Crystal & Case & Theory & Remark & Energy of mixing from PtSe2 and PtS2 as such sheets [meV/atom] \\
\hline
Pt$_{3}$SeS$_{5}$ & two-dimensional (2D) nanosheet & r2SCAN & doubtful: it includes the strain energy of another functional's geometry & 3.837 \\